Calculated properties

According to ωB97M-V//ωB97X-D3(BJ), the gas-phase reaction WO2Cl2 + (CH3)3CNH2 → WO2((CH3)3CNH)Cl + HCl (remark: this method missed its lab check on transition metals' reaction enthalpies) has a 298 K reaction enthalpy of 9.1 kJ mol⁻¹, a Gibbs free energy change for the reaction at 100 °C and 1 bar of 19.3 kJ mol⁻¹, a Gibbs free energy change for the reaction at 200 °C and 1 bar of 22.5 kJ mol⁻¹, a Gibbs free energy change for the reaction at 300 °C and 1 bar of 25.7 kJ mol⁻¹ and a Gibbs free energy change for the reaction at 400 °C and 1 bar of 28.8 kJ mol⁻¹. According to ωB97M-V//ωB97X-D3(BJ), the gas-phase ligand-exchange reaction CoCl2 + AlH(CH3)2 → CoHCl + Al(CH3)2Cl (remark: not checked against measurements) has a 298 K reaction enthalpy of -16.5 kJ mol⁻¹, a Gibbs free energy change for the reaction at 100 °C and 1 bar of -18.9 kJ mol⁻¹, a Gibbs free energy change for the reaction at 200 °C and 1 bar of -20.2 kJ mol⁻¹, a Gibbs free energy change for the reaction at 300 °C and 1 bar of -21.6 kJ mol⁻¹ and a Gibbs free energy change for the reaction at 400 °C and 1 bar of -23.1 kJ mol⁻¹. According to ωB97M-V//ωB97X-D3(BJ), the vapor-phase conversion of Ga(C2H5)3 and CH3 into Ga(C2H4)(C2H5)2 and CH4 by an abstraction mechanism has a 298 K reaction enthalpy of -66.6 kJ mol⁻¹, a Gibbs free energy change for the reaction at 100 °C and 1 bar of -62.8 kJ mol⁻¹, a Gibbs free energy change for the reaction at 200 °C and 1 bar of -62.2 kJ mol⁻¹, a Gibbs free energy change for the reaction at 300 °C and 1 bar of -61.7 kJ mol⁻¹ and a Gibbs free energy change for the reaction at 400 °C and 1 bar of -61.2 kJ mol⁻¹. According to CCSD(T)//ωB97X-D3(BJ), the oxidative addition reaction Rh(CH2CHCH2)(CO) + CH3OH → RhH(CH2CHCH2)(CH3O)(CO) in the gas phase (remark: the same calculation in ωB97M-V missed its lab check on transition metals' reaction enthalpies) has a 298 K reaction enthalpy of 3.6 kJ mol⁻¹.